DFT results

Calculations on Cu2(SO4)3 [R-3] with r²SCAN yield a crystallographic density D_x of 3.34 g cm⁻³ and a cohesive energy of 4.09 eV per atom.